orthorhombic RbIO₂F₂(1 0 0) surface (Pca2₁), 4.2-Å-thick slab | r²SCAN+rVV10 | surface energy γ: 0.3 J/m^2
tetragonal TiCoNiCu(1 1 0) surface (P4mm), 6.3-Å-thick slab | r²SCAN (remark: doubtful: it includes the strain energy of another functional's geometry) | surface energy γ: 2.1 J/m^2
trigonal BaAlSnH(112̄0) surface (P3m1), 9.1-Å-thick slab | DFT-LDA (remark: doubtful: it includes the strain energy of another functional's geometry) | surface energy γ: 0.9 J/m^2
Zr₂PbC MAX phase(112̄0) surface, 8.4-Å-thick slab | HSEsol (remark: doubtful: it includes the strain energy of another functional's geometry) | surface energy γ: 2.1 J/m^2
C14 Laves phase TaV₂(101̄0) surface, 4.4-Å-thick slab | HSE (remark: doubtful: it includes the strain energy of another functional's geometry) | surface energy γ: 3.1 J/m^2
Zr2Nb2CN3 (R3m), (11-20) surface, 4.8 Å film | r²SCAN | surface energy γ: 2.8 J/m^2
Pd(1 1 1) surface, 8.9-Å-thick slab | MACE-MPA-0 (machine-learned potential) | surface energy γ: 1.3 J/m^2 [observed: Pd (fcc, Fm-3m): mean surface energy = 2.1 J/m²]
Mg5VRh6 (Cmmm), (010) surface, 19.4 Å film | GGA-PBEsol | surface energy γ: 1.5 J/m^2
cubic VCrMnSi(1 1 0) surface (F4̄3m), 8.0-Å-thick slab | GGA-PBEsol (remark: doubtful) | surface energy γ: 2.8 J/m^2
monoclinic Mo₂SiGe₃(0 1 0) surface (Cm), 9.8-Å-thick slab | HSE (remark: doubtful: it includes the strain energy of another functional's geometry) | surface energy γ: 2.5 J/m^2
trigonal Ti₂SnO₆(101̄1) surface (P3̄1m), 12.4-Å-thick slab | r²SCAN+D3(BJ)-ATM | surface energy γ: 1.1 J/m^2
tetragonal MgRh₂Al(1 1 0) surface (P4/mmm), 4.2-Å-thick slab | GGA-PBEsol | surface energy γ: 2.1 J/m^2
triclinic Au₃Ge₂(0 1 0) surface (P1̄), 10.5-Å-thick slab | DFT-LDA (remark: doubtful: it includes the strain energy of another functional's geometry) | surface energy γ: 0.9 J/m^2
Pt2Pd4In (C2/m), (110) surface, 10.7 Å film | r²SCAN | surface energy γ: 1.8 J/m^2
tetragonal Co₃Pt(1 0 0) surface (I4/mmm), 9.0-Å-thick slab | GGA-PBEsol | surface energy γ: 2.8 J/m^2
monoclinic In₃NAsSb(0 1 0) surface (Cm), 8.2-Å-thick slab | GGA-PBEsol | surface energy γ: 0.4 J/m^2
tetragonal YPdBi₂(1 0 1) surface (P4/nmm), 8.2-Å-thick slab | DFT-LDA (remark: doubtful: it includes the strain energy of another functional's geometry) | surface energy γ: 0.9 J/m^2
monoclinic Sr₃Mg₂Al₄(0 1 0) surface (C2/m), 9.6-Å-thick slab | r²SCAN (remark: doubtful: it includes the strain energy of another functional's geometry) | surface energy γ: 0.7 J/m^2
orthorhombic Ti₂TaAl₃(0 1 0) surface (Cmmm), 11.9-Å-thick slab | r²SCAN | surface energy γ: 1.7 J/m^2
monoclinic Ti₅CrN₆(0 1 0) surface (C2/m), 8.9-Å-thick slab | GGA-PBEsol (remark: not the ground state) | surface energy γ: 2.8 J/m^2
Ru3Co2 (P-3m1), (10-10) surface, 6.8 Å film | r²SCAN (remark: doubtful: it includes the strain energy of another functional's geometry) | surface energy γ: 2.6 J/m^2
AuAsO3 (C2/m), (100) surface, 7.3 Å film | HISS+SOC (remark: doubtful: it includes the strain energy of another functional's geometry) | surface energy γ: 0.6 J/m^2
SnTe (P63/mmc), (11-20) surface, 10.8 Å film | r²SCAN | surface energy γ: 0.3 J/m^2
trigonal Mg₆RhAg₂(101̄0) surface (P3̄m1), 8.0-Å-thick slab | GGA-PBEsol | surface energy γ: 1.0 J/m^2
monoclinic CdHgSe₂(0 1 0) surface (Cm), 10.8-Å-thick slab | SevenNet-0 (machine-learned potential) | surface energy γ: 0.2 J/m^2
Th2Ge (I4/mcm), (101) surface, 6.9 Å film | r²SCAN | surface energy γ: 1.3 J/m^2
hexagonal Mo₃Ru₅(112̄0) surface (P6̄m2), 4.1-Å-thick slab | PET-MAD-S 1.6 (machine-learned potential) | surface energy γ: 3.0 J/m^2
orthorhombic Pb₂CdSeTe₂(0 1 0) surface (Imm2), 9.3-Å-thick slab | r²SCAN+SOC (remark: doubtful: it includes the strain energy of another functional's geometry) | surface energy γ: 0.2 J/m^2
tetragonal LaPtAuSi₂(1 0 0) surface (P4/nmm), 10.8-Å-thick slab | HISS+SOC (remark: doubtful: it includes the strain energy of another functional's geometry) | surface energy γ: 1.5 J/m^2
tetragonal LaRhPdGa₂(1 0 0) surface (P4/nmm), 8.7-Å-thick slab | vdW-DF3-opt2 (remark: doubtful: it includes the strain energy of another functional's geometry) | surface energy γ: 1.4 J/m^2
trigonal Mg₃Y₂Au₄(101̄0) surface (P3̄m1), 16.4-Å-thick slab | DFT-LDA (remark: doubtful: it includes the strain energy of another functional's geometry) | surface energy γ: 1.1 J/m^2
rhombohedral MgIr₂Zn₆(112̄0) surface (R3̄m), 10.9-Å-thick slab | PET-OMat-S (machine-learned potential) | surface energy γ: 0.9 J/m^2